{"compound": "Ga3Co6NbTi2", "space_group": "Immm, no. 71", "method": "PBEsol", "density of states N(E) averaged over approximately E_F ± 0.4 eV [states/eV per atom]": 0.581, "spin polarization near E_F [%]": 35.65, "frequency of the highest optical mode at Γ in the computed cell [cm⁻¹]": 288.9, "highest spin magnetic moment among all atomic sites [Bohr magnetons]": 0.742, "formation energy referenced to the Fm-3m phases of TiCo2Ga and NbCo2Ga [meV per atom]": 2.923}
{"compound": "SiGeC2", "space_group": "Ama2", "method": "GFN1-xTB (tight binding)", "density of states N(E) averaged over approximately E_F ± 0.4 eV [states/eV per atom]": 0.367, "frequency of the highest optical mode at Γ in the computed cell [cm⁻¹]": 1136}